Simulation summary

| compound | space group | theory | remark | energy of mixing from CaMg2S3 and CaMg2Se3 in the Immm structure [meV/atom] |
|---|---|---|---|---|
| CaMg2SeS2 | Immm | ωB97X | doubtful: it includes the strain energy of another functional's geometry | 5.627 |